DFT results

At the optB88-vdW//rev-vdW-DF2 level, the reaction MoF6* → MoF5* + F* on Mo(110) precovered with 5.3 CH3 per nm² (1.12 nm² cell) (remark: the same calculation in rev-vdW-DF2 missed its lab check on clean surfaces' barriers; the barrier may be too high, as the path starts above the reactants' lowest state) shows a reaction barrier measured from the adsorbed reactant of 0.54 eV and an ETS relative to the gas-phase reactant of -2.41 eV.
At the r2SCAN+rVV10//rev-vdW-DF2 level, CH2CHCHCH2O* → CH2CHCCH2O* + H* on Ru(10-11) (remark: the same calculation in rev-vdW-DF2 missed its lab check) shows a reaction barrier measured from the adsorbed reactant of 0.15 eV.